In2SeS [Cm], +2% uniaxial strain along [010], other dimensions held; DD-r2SCANH; calculated direct gap Eg,dir: 2.165 eV
Li2BaTiO4 [I-42m]; v2-sregTM; calculated direct gap Eg,dir: 4.728 eV
CdIn2F4 [I4/mmm], +3.6% biaxial strain in the (001) plane; rVV10; calculated direct gap Eg,dir: 1.376 eV
SiSH2 [Cm]; DFT-LDA; calculated direct gap Eg,dir: 2.204 eV